Calculated properties

Task: estimate the r²SCAN result for Ag5Ga2Zn5 in C2/m.
Answer: mean net atomic charge of Ag from Bader analysis -0.23 e, mean net atomic charge of Zn from Bader analysis 0.21 e and mean net atomic charge of Ga from Bader analysis 0.03 e

Q: What does r2SCAN+U give for LiO4Ti2 in P2/m?
A: The mean net atomic charge of Li from Bader analysis is 0.91 e, the mean net atomic charge of Ti from Bader analysis is 2.20 e and the mean net atomic charge of O from Bader analysis is -1.33 e.

Task: estimate the r²SCAN result for GeSc4Se2 in Cmcm.
Answer: mean net atomic charge of Sc from Bader analysis 1.40 e, mean net atomic charge of Ge from Bader analysis -2.23 e and mean net atomic charge of Se from Bader analysis -1.69 e

Q: What does r²SCAN give for Sr2Ir3Al9 in Cmcm?
A: The mean net atomic charge of Sr from Bader analysis is 1.26 e, the mean net atomic charge of Ir from Bader analysis is -4.78 e and the mean net atomic charge of Al from Bader analysis is 1.31 e.

Task: estimate the r²SCAN result for Sc7Si2Te2 in Imm2.
Answer: mean net atomic charge of Sc from Bader analysis 1.24 e, mean net atomic charge of Si from Bader analysis -2.65 e and mean net atomic charge of Te from Bader analysis -1.71 e

Task: estimate the r2SCAN+rVV10 result for PuSbSe4Tl2 in P2/m.
Answer: mean net atomic charge of Tl from Bader analysis 0.55 e, mean net atomic charge of Pu from Bader analysis 1.70 e, mean net atomic charge of Sb from Bader analysis 1.04 e and mean net atomic charge of Se from Bader analysis -0.96 e

Task: estimate the r²SCAN result for Ge4Hf2Ni4Zr in Immm.
Answer: mean net atomic charge of Hf from Bader analysis 1.66 e, mean net atomic charge of Zr from Bader analysis 1.54 e, mean net atomic charge of Ni from Bader analysis -0.44 e and mean net atomic charge of Ge from Bader analysis -0.78 e

Task: estimate the r2SCAN+rVV10 result for Ag2CeTe4Tl2 in C2/m.
Answer: mean net atomic charge of Tl from Bader analysis 0.50 e, mean net atomic charge of Ag from Bader analysis 0.09 e, mean net atomic charge of Ce from Bader analysis 1.67 e and mean net atomic charge of Te from Bader analysis -0.71 e

Task: estimate the r2SCAN+rVV10 result for CsCuSe4 in P2_12_12_1.
Answer: mean net atomic charge of Cs from Bader analysis 0.80 e, mean net atomic charge of Cu from Bader analysis 0.39 e and mean net atomic charge of Se from Bader analysis -0.30 e

Task: estimate the r²SCAN result for Nb2Au2Al in Cmmm.
Answer: mean net atomic charge of Nb from Bader analysis 0.69 e, mean net atomic charge of Au from Bader analysis -1.16 e and mean net atomic charge of Al from Bader analysis 0.94 e

Task: estimate the r²SCAN result for Ga2P4Sr3 in C2/c.
Answer: mean net atomic charge of Sr from Bader analysis 1.45 e, mean net atomic charge of Ga from Bader analysis 0.80 e and mean net atomic charge of P from Bader analysis -1.49 e

Q: What does r²SCAN give for In6NbTi5 in Immm?
A: The mean net atomic charge of Ti from Bader analysis is 0.89 e, the mean net atomic charge of Nb from Bader analysis is 0.19 e and the mean net atomic charge of In from Bader analysis is -0.77 e.

Task: estimate the r²SCAN result for Au6La2Sn in P-3m1.
Answer: mean net atomic charge of La from Bader analysis 1.72 e, mean net atomic charge of Au from Bader analysis -0.66 e and mean net atomic charge of Sn from Bader analysis 0.55 e

Q: What does r²SCAN give for LiS5Sr2U in Cmc2_1?
A: The mean net atomic charge of Li from Bader analysis is 0.88 e, the mean net atomic charge of Sr from Bader analysis is 1.55 e, the mean net atomic charge of U from Bader analysis is 2.15 e and the mean net atomic charge of S from Bader analysis is -1.23 e.

Task: estimate the r2SCAN+rVV10 result for C10H6Br4Cl2CuN2 in C2/c.
Answer: mean net atomic charge of Cu from Bader analysis 1.03 e, mean net atomic charge of C from Bader analysis 0.21 e, mean net atomic charge of N from Bader analysis -1.31 e, mean net atomic charge of H from Bader analysis 0.13 e, mean net atomic charge of Br from Bader analysis -0.01 e and mean net atomic charge of Cl from Bader analysis -0.62 e

Task: estimate the r2SCAN+rVV10 result for C15H10N2OS in P-1.
Answer: mean net atomic charge of C from Bader analysis 0.17 e, mean net atomic charge of H from Bader analysis 0.07 e, mean net atomic charge of O from Bader analysis -1.15 e, mean net atomic charge of N from Bader analysis -1.22 e and mean net atomic charge of S from Bader analysis 0.34 e